DFT results

We ran HSE06 on a (100) slab of gadolinium palladium silicide GdPd2Si [Pnma] (7.3 Å thick film) and found that its work function Φ is 4.5 eV.
When the (11-20) surface of Sn2Si7C [R3m] (7.7 Å film) is calculated with HSE06, the work function Φ is 4.5 eV.
We ran PBEsol on a (100) slab of neptunium copper germanide NpCu2Ge2 [I4/mmm] (8.0 Å thick film) and found that its work function Φ is 4.0 eV.
When a (001) slab of Ag4Zn intermetallic [C2/m] (9.0 Å thick film) is calculated with PBEsol, the work function Φ is 4.2 eV.
When a (100) slab of Mn2FeNi intermetallic [I-4m2] (7.0 Å thick film) is calculated with SOGGA (remark: doubtful), the work function Φ is 4.4 eV.
When the (101) surface of CrRu5Al4 [P4/mmm] (11.6 Å film) is calculated with AM05 (remark: doubtful), the work function Φ is 3.8 eV.
We ran PBEsol on a neutral Ta-on-Hf antisite (site 2 of 2) in a sheet of Hf3TaSe8 (36-atom cell) and found that its work function Φ is 5.1 eV.
We ran PBEsol on the (100) surface of YTaAl [P4/nmm] (10.1 Å film) and found that its work function Φ is 3.5 eV.